Computed values

silicon (#227), cleavage along a (111) plane decorated with N interstitials, Γ_N = 1.95 nm⁻² (1 per 4 primitive 2D cells), cell charge q = 0, cleaved between atomic planes spaced by 2.36 Å | HSE06 on r²SCAN geometries (remark: not checked against measurements; may depend on the slab's thickness; less certain, as the guest may lift the face's reconstruction) | E$_{seg}$ per N atom (bulk → relaxed cleavage surface, negative values weaken cohesion) -1.61 eV | relaxed (W$_{sep}$ − W$_{sep}$,pure)/W$_{sep}$,pure -16.4 % | relaxed cleavage energy (sum over both faces) 2.56 J m-2